Simulation summary

crystal  space group  case  method  remark  result
AlSb  F4̄3m, no. 216  (110) antiphase boundary, under 3% compressive strain along the plane's normal, counting the work against that constant stress  PBEsol on r2SCAN geometries  not checked against measurements  planar fault energy 411 mJ/m²
CdTe  F-43m  antiphase boundary on (110), after sliding sideways from the ideal structure, under 3% tensile strain along the plane's normal, counting the work against that constant stress  r2SCAN meta-GGA  not checked against measurements  planar fault energy 950 mJ/m²
intrinsic fault in the (111) stacking of a random fcc Cu₀.₇₅Zn₀.₂₅ alloy  -  without segregation  RPBE on r2SCAN geometries  the same calculation in r2SCAN missed its lab check  fault energy γ -1.5 mJ/m²
TiC  Fm3̄m, no. 225  cation-centered coherent twin boundary (CTB) on (111)  RPBE on r2SCAN geometries  not checked against measurements  planar fault energy 870 mJ/m²
GaAs  P6₃mc, no. 186  IDB* inversion domain boundary on (112̄0)  r2SCAN meta-GGA  not checked against measurements  planar fault energy 250 mJ/m²
InSb  F-43m  antiphase boundary on (110), after sliding sideways from the ideal structure, under 3% tensile strain along the plane's normal, counting the work against that constant stress  HSE06 on r2SCAN geometries  not checked against measurements; the cell has little or no gap  planar fault energy 218 mJ/m²
Mg  P6₃/mmc, no. 194  I3 (T2) fault on the (0001) plane  r2SCAN meta-GGA  not checked against measurements  planar fault energy 56.5 mJ/m²; unrelaxed fault energy 57.0 mJ/m²
Cu3Au  Pm-3m  superlattice extrinsic stacking fault on (111), with a shift of 1/3[-1-12] on each of two neighbouring planes  r2SCAN meta-GGA  this method missed its lab check  planar fault energy 38.2 mJ/m²
ZnSe  F4̄3m, no. 216  (111) ISF, with 10×10²⁰ free holes per cm³  PBEsol on r2SCAN geometries  not checked against measurements  planar fault energy 20.3 mJ/m²
BeO  P63mc  I1 stacking fault on (0001), under 3% tensile strain along the plane's normal, counting the work against that constant stress  PBEsol on r2SCAN geometries  not checked against measurements  planar fault energy 27.8 mJ/m²
ZnTe  F4̄3m, no. 216  four-layer hexagonal inclusion on (111), both faces together  LDA on r2SCAN geometries  not checked against measurements  planar fault energy 49.9 mJ/m²
Zr  P6₃/mmc, no. 194  I1-type BSF on (0001), under 2% compressive biaxial strain in the plane  RPBE on r2SCAN geometries  not checked against measurements  planar fault energy 149 mJ/m²
AlN  P6₃mc, no. 186  I1-type BSF on (0001), under 2% compressive biaxial strain in the plane  LDA on r2SCAN geometries  not checked against measurements  planar fault energy 70.4 mJ/m²
Ru  Fm-3m  coherent twin boundary on (111), under 2% compressive biaxial strain in the plane  RPBE on r2SCAN geometries  not checked against measurements  planar fault energy -156 mJ/m²
PbSe  Fm3̄m, no. 225  cation-centered coherent twin boundary (CTB) on (111)  r2SCAN meta-GGA  not checked against measurements  planar fault energy 204 mJ/m²
intrinsic fault in the (111) stacking of a random fcc Cu₀.₉₁₇Au₀.₀₈₃ alloy  -  without segregation  r2SCAN meta-GGA  this method missed its lab check  fault energy γ 49.3 mJ/m²